DFT results

amorphous Si3N4 with 4.3 NH2 and 4.3 NH per nm², etch step (*N)2SiF2 + H2O(g) → (*N)SiF2(OH) + *NH (H2O breaking the Si-N back bond; once the site has reacted with 1 HF; the site also has a dative bond to *NH), at the Si that starts bonded to F at 1.64, F at 1.68, N at 1.86, N at 1.96 and N at 1.97 Å, whose 1.96 Å bond breaks, 1.16 nm² cell
functional: HSE06-D3(BJ)//r2SCAN+rVV10
remark: not checked against measurements; one patch of a glass that a learned potential made; one site of one small amorphous model; other bonds change too; the surface is metastable, as it has a lower form
reaction energy (from the separated reactants to the product, at the best site found): -3.91 eV